reaction MoCp(CO)* → Mo(CO)* + (Cp)* on Mo(110); rev-vdW-DF2 (remark: this method missed its lab check; close to its periodic image, so may depend on the cell's size); activation energy from the adsorbed reactant: 0.97 eV